Computed values

| formula | space group | method | remark | energy of mixing from Cs4SSe and Cs4STe in the R-3m structure [meV/atom] |
|---|---|---|---|---|
| ordered Cs2S0.5Te0.25Se0.25 | C2/m | WC | doubtful: it includes the strain energy of another functional's geometry | 1.584 |